Computed values

DFT (LDA) gives Ta2AsP in Pc (remark: doubtful: it includes the strain energy of another functional's geometry) a mixing energy relative to TaAs and TaP in the I41md structure of 17.12 meV atom⁻¹.

DFT (PBE) predicts that the TiTa2NbC4 (11-20) surface in R3m (7.9 Å slab) has a near-Fermi-level density of states (DOS, window half-width ≈ 0.2 eV) of 0.363 states/eV per atom.

PBE+D3(BJ) gives a two-dimensional structure of SnGeSb4Se8 in Cm (1 layer thick) a formation enthalpy of -0.23 eV atom⁻¹.

DFT (LDA) gives the rock-salt titanium mononitride (001) surface in Fm-3m (4.3 Å slab) (remark: doubtful: it includes the strain energy of another functional's geometry) a surface formation energy of 1.86 J/m^2.